formula; case; theory; remark; result
Q³ α-cristobalite SiO2(101) surface (4.9 SiOH nm⁻²); "band of the O-H stretch of weakly hydrogen-bonded OH bonded to Si (the higher in wavenumber of 2 such; 2 modes per cell) at the reacting site after the step O-H* + HfBr4 → O-HfBr3* + HBr, A_cell = 1.6 nm²"; r²SCAN+rVV10; the product may have lower forms; "average length of the stretching bonds 0.964 angstrom; Cartesian spring constant between the bonded atoms along the internuclear axis 48.8 eV/Å²; hydrogen-bond length from H to Br or O 2.57 Å"
GeCl4/Si(100)-(2×1)-Cl (one Cl bonded to each dimer atom); adsorbed without dissociation, 0.85/nm²; HSE06-D3//r²SCAN+rVV10; not checked against measurements; ΔE_ads (negative means binding) -0.37 eV
gaseous SeS; name: selenium monosulfide; B2GP-PLYP-D3(BJ)//ωB97X-D3(BJ); -; adiabatic electron affinity E_ea 1.74 eV
rutile-type TiO2 with 2 substitutional N and 1 vacancy, both on the O sublattice, per 16 formula units; most stable configuration found, cell and ions fully relaxed, Cm symmetry; DD-PBE0 on r²SCAN+rVV10 geometries; not checked against measurements; theoretical bandgap energy 2.92 eV
oxygen interstitial close to the amorphous Al2O3/amorphous InGaZnO4 interface; 2.3 Å deep in the amorphous InGaZnO4 measured from interface #1, number of bonds: 2 to O for charge +2 e, 2 to Ga and 1 to Zn for charge -2 e; r2SCAN; "one site in one model; shallow levels aren't counted; includes a wider rearrangement of the stack; the defect moves or rebonds away from this site"; "stable charge state at the a-InGaZnO4 VBM 2 e; most stable charge state when E_F lies at the CBM of a-InGaZnO4 -2 e"
a-InGaZnO4; "Zn atom (neighbours O at 1.86, 2.07 and 2.10 Å; H at 1.59 Å; nearest metal Ga at 2.72 Å; 1.59 Å from the defect) at interstitial H (charge -1; as H on metal; nearest metals Zn at 1.6 Å, Zn at 1.7 Å, Ga at 2.5 Å, Ga at 2.8 Å and In at 3.5 Å)"; r2SCAN; "not checked against measurements; a learned potential made the glass; usually not the lowest form at this charge; includes a lasting rearrangement of the glass; without the cell's charged background, about 0.2 eV higher per unit of positive charge; with the core hole its sign may differ"; "initial-state Zn 1s core-level shift (CLS) from the mean Zn binding energy in the defect-free film 0.87 eV; Zn 1s binding energy shift in the initial-state approximation, relative to the same atom without the defect 0.26 eV"
wurtzite GaN co-doped with Mg (4.17% of cation sites) and Ge (4.17% of cation sites); zero external stress, random alloy modelled by one Ga44Mg2Ge2N48 SQS; HSE06; not checked against measurements; k_t^2 1.7 %
a-In-Zn-O (cation ratio In:Zn = 1:2); "O atom (bonded to 4 In; 2.73 Å from the defect) at an O vacancy holding two H (charge +2; as one H on metal and a hydroxyl; the missing O was bonded to 2 In and 2 Zn; nearest metals Zn at 2.0 Å, In at 2.1 Å, In at 2.6 Å, Zn at 3.0 Å and Zn at 3.0 Å)"; HSE06 on r²SCAN geometries; "such values missed their lab check; a learned potential made the glass"; ¹⁷O quadrupole coupling constant (C_Q) 4.67 MHz
the reaction PH3* → PH2* + H* on Ni-terminated δ-Ni2Si(100) (axes b < a < c); -; rev-vdW-DF2; this method missed its lab check; "activation energy (E_a) relative to the adsorbed reactant state 0.12 eV; transition-state energy relative to the gas-phase reactant -1.41 eV"
lone copper atom on a free-standing one-layer 1H-MoTe2 membrane with one missing Te atom in the top face; landing site when arriving from above; r²SCAN+rVV10; this method missed its lab check; z − z_mid, with z_mid the mid-plane of the sheet 1.56 angstrom
wz-AlN with a cation-site Y concentration of 16.7%; (0001) film under +1% biaxial strain, one quasirandom Al40Y8N48 supercell, lowest of the unconstrained polarization-reversal paths found, 48 f.u. reversed; HSE06 on r²SCAN+rVV10 geometries; not checked against measurements; energy barrier to polarisation reversal, ΔE_b 58.5 meV per formula unit
gas-phase dissociation Sb(SiMe3) → Sb + SiMe3; -; B2GP-PLYP-D3(BJ)//ωB97X-D3(BJ); not checked against measurements; bond dissociation energy (BDE) at 0 K 2.32 eV
3-atom tungsten cluster adsorbed on θ-TaN(0001) whose next N sites are all filled by NH; unreacted with the surface; r²SCAN+rVV10; "this method missed its lab check; rests on an intact structure that is metastable against reacting with the surface; the slab's magnetism may be an artefact; an idealized termination"; energy of the heaped or upright form less the flat-lying form -2.74 eV
In-Ga-Zn oxide (amorphous, 3:1:2 metal atomic ratio); "In atom (with a share of the trapped electrons; neighbours O at 2.24, 2.24, 2.26, 2.26 and 2.30 Å; nearest metal In at 3.07 Å; 1.87 Å from the defect) at an O vacancy (charge 0; the missing O was bonded to 3 In; nearest metals In at 1.3 Å, In at 1.9 Å, In at 2.6 Å, In at 3.6 Å and Zn at 3.8 Å)"; r²SCAN ΔSCF; "not checked against measurements; a learned potential made the glass"; indium 3d core-level binding energy minus its mean value in the film without defects -0.21 eV
bare Ru(0001) surface; one impact of a neutral 25 eV Ar atom, perpendicular incidence, nominal impact point 0.1 Å from the topmost Ru, incidence axis 0.10 Å from Ru in the top layer and 1.48 Å from Ru 2.0 Å below that layer, T_s = 0 K, depth zero at the host's topmost atom and increasing into the bulk; r²SCAN molecular dynamics; one trajectory, not a mean; "E_kin of the slab at 41.8 fs 12.11 eV; E_kin of the slab at 53.3 fs 8.34 eV; E_kin of the slab at 64.5 fs 10.53 eV; E_kin of the slab at 75.5 fs 7.95 eV; E_kin of the slab at 121.4 fs 3.63 eV"
amorphous In-Ga-Zn oxide (In:Ga:Zn = 4:1:1); O atom (bonded to 2 In and 1 Ga at 1.80 to 2.14 Å), defect-free, quenched sample 4; r²SCAN with semicore states; "such values missed their lab check; a learned potential made the glass"; ¹⁷O quadrupole coupling constant (C_Q) 4.96 MHz
(010) surface of YF3; reaction Y* + 3 F* + 3 CH4(g) → Y vacancy + Y(CH3)3(g) + 3 HF(g) at a top Y atom (originally bonded to 8 F), A = 1.66 nm² per surface cell; HSE06-D3(BJ)//r²SCAN+rVV10; r2SCAN+rVV10 missed its lab check on which materials etch; net reaction energy per atom removed 13.94 eV
the gas-phase reaction SnMe2Cl2 → SnMe2Cl + Cl; -; a collision-limit estimate on r²SCAN-D4//PBE0-D3(BJ); not checked against measurements; "log10 of the upper-bound first-order rate constant (s⁻¹) in the high-pressure limit at 200 °C -25.8; log10 of the upper-bound first-order rate constant (s⁻¹) in the high-pressure limit at 300 °C -18.3; log10 of the upper-bound first-order rate constant (s⁻¹) in the high-pressure limit at 400 °C -13.0"
isolated slab with 8 metal-atom layers built from bulk P21/c ZrO2 in the (110) orientation; 39 Å² surface cell, 3 × (one O swapped for 2 F) on each of the top and bottom faces; r²SCAN+rVV10; not checked against measurements; "d_1,2 (cation layers numbered from the surface, mean of both surfaces) 1.607 angstrom; d_2,3 (cation layers numbered from the surface, mean of both surfaces) 2.117 angstrom; d_3,4 (cation layers numbered from the surface, mean of both surfaces) 1.529 angstrom; d_4,5 (cation layers numbered from the surface, mean of both surfaces) 2.117 angstrom"
R-type BN bilayer whose stacking order changes from Ab Bc to Ab Ca as one layer slides over the other; biaxial strain ε = +2%, site order: bottom to top, uppercase = anion; rev-vdW-DF2; not checked against measurements; "cell parameter a (kept at the isolated-layer value, including the applied strain) 2.559 angstrom; change in the electrostatic potential discontinuity, top-side minus bottom-side vacuum -295.0 mV; switchable 2D polarization (half the absolute change in out-of-plane dipole moment per unit area) 1.306 pC/m; 2D elastic stiffness c11 (single layer) 254.3 N/m; 2D elastic stiffness c12 (single layer) 42.2 N/m"
N-doped 180° (100) domain wall (N on the O site) in the polar orthorhombic Pca2_1 phase of Hf0.5Zr0.5O2; with the tetragonal pattern reversed and the polar layers in register, cations ordered in planes that alternate along c, charge -1, defect at (0.25, 0.25, 0.25) of the non-polar parent's cell, 4-fold O site, one defect per 51 Å² of wall; HSE06 on r²SCAN+rVV10 geometries; "not checked against measurements; a lower state, in which the wall leaves or distant rows reverse, isn't counted; uncorrected for its images' field, which can attract the wall"; defect-to-DW binding energy (positive means attraction) -0.022 eV
wz-GaN with a cation-site Sc concentration of 25%; (0001)-oriented film at -1% biaxial strain, single Ga36Sc12N48 special quasirandom structure, monodomain; PBEsol; the same calculation in r2SCAN+rVV10 missed its lab check; d33,eff of a clamped film along the film normal 4.29 pm/V
reaction CoCp2* → Co(cyclo[CCHCHCHCH])(Cp)* + H* on Co/Si-terminated CoSi(100); -; harmonic transition-state theory on r²SCAN+rVV10//rev-vdW-DF2; "the same calculation in rev-vdW-DF2 missed its lab check on barriers; the slab's lower magnetic state isn't used"; "common logarithm of the rate constant of the back reaction in s⁻¹ per site, at 300 °C and unit coverages 0.6; log10 of the fraction of gas-phase collisions with the surface that lead to reaction at 300 °C 0.0"
surface reaction WOCl2_ads → WOCl_ads + Cl_ads on single-crystal W(110); -; harmonic transition-state theory on r²SCAN+rVV10//rev-vdW-DF2; the same calculation in rev-vdW-DF2 missed its lab check on barriers; "log10 k_fwd (s⁻¹) at 200 °C 9.9; log10 k_fwd (s⁻¹) at 300 °C 10.4; log10 k_fwd (s⁻¹) at 400 °C 10.7; common logarithm of the rate constant of the back reaction in s⁻¹ per site, at 300 °C and unit coverages 2.9"